[PET-OMat-S (machine-learned potential)] hexagonal Cr2InB (P63/mmc): lowest zone-centre optic mode frequency (negative when imaginary) = 64.62 1/cm
[PBEsol] tetragonal AgCuHgSiS4 (I-4): bulk modulus = 77 GPa
[PBEsol] trigonal ordered In0.25Ga0.75P0.25Sb0.75 (P3m1), -3% uniaxial strain along [1-100]: lowest zone-centre optic mode frequency (negative when imaginary) = 28.42 1/cm
[HSE06+D3(BJ)] monoclinic ordered Hf0.5Zr0.5Se0.75S0.5Te0.75 (Pm): calculated bandgap = 0.0 eV
[optB86b-vdW] monoclinic SbGa3Se4S2 (Cm): calculated bandgap = 0.8 eV
[PBEsol] monoclinic Y2InCu3O6 (C2/m): orientationally averaged electronic relative permittivity εr,∞ = 5.241, orientationally averaged refractive index in the long-wavelength limit = 2.289
[HSE06] monoclinic Sc2Se3 (scandium(III) selenide) (P21/m): calculated bandgap = 1.8 eV; vs measured: Sc2Se3 (Fddd): band gap 2.13 eV
[TPSSh] trigonal SrGaAs (P3m1), on the lattice of SrGaSb: calculated bandgap = 0.9 eV
[PBEsol] monoclinic KICl2 (potassium dichloroiodate(I)) (C2/c): calculated bandgap = 2.2 eV
[PBEsol] monoclinic Ga2GeTe4 (C2/m): D(E) averaged from about 0.2 eV below to about 0.2 eV above EF = 0.293 states/eV per atom
[PBEsol] MnP-type platinum monogermanide (Pnma): D(E) averaged from about 0.2 eV below to about 0.2 eV above EF = 0.245 states/eV per atom
[WC] trigonal Au2CrO2 (P-3m1) (remark: doubtful): D(E) averaged from about 0.2 eV below to about 0.2 eV above EF = 0.475 states/eV per atom
[r2SCAN] trigonal Cd2ZnTe3 (P3m1), +1% biaxial strain in the (0001) plane: lowest zone-centre optic mode frequency (negative when imaginary) = 27.74 1/cm
[r2SCAN] monoclinic Y6AlCr2N3 (C2/m) (remark: not the ground state): total magnetic moment per atom = 0.6 Bohr magnetons per atom
[BEEF-vdW] orthorhombic VNiSi (Imma): volume = 12 Å3/atom
[HSE06+BSE] cubic SrSiF6 (strontium fluorosilicate) (Fm-3m), on the lattice of SrTiF6: binding energy E_bind of the lowest momentum-direct exciton = 2.288 eV, refractive index at λ = 589 nm from the Bethe–Salpeter equation = 1.367